[DFT-HSE06] monoclinic ZrO2, Cl-Sc pair (Cl_O–Sc_Zr), charge -1, spin 1/2, on the O site with 3 Zr at a mean 2.09 Å, about C1 symmetry, nucleus: Zr with 7 O at 2.03 to 2.30 Å, 4.0 Å from the atom with the most spin (remark: hardly checked against measurements for such a metal; the orbital term is left out, and may be large; the isotropic part lacks core polarization): anisotropic component (A∥ − A_iso)/2 of the ⁹¹Zr hyperfine tensor = 0.78 MHz
[DD-PBE0 on HSE06 geometries] HfZrO4 (space group Pc), Co on Hf's site, polar orthorhombic phase, Hf and Zr in alternate (001) planes, charge -2, spin 3/2, about C1 symmetry, nucleus: Zr with 7 O at 1.98 to 2.29 Å, 3.6 Å from the atom with the most spin (remark: hardly checked against measurements for such a metal; the isotropic part lacks core polarization): anisotropic component (A∥ − A_iso)/2 of the ⁹¹Zr hyperfine tensor = 0.19 MHz